Simulation summary

Within r2SCAN+U, LiCo(CO3)2 [R-3] is found to have a ρ of 3.62 g/cm3 and a formation energy ΔEcp relative to the most competing phases of 4 meV per atom.
Within PBE, the K-Ca-Bi compound KCaBi [P4/nmm] is found to have a ΔHf of -0.71 eV/atom.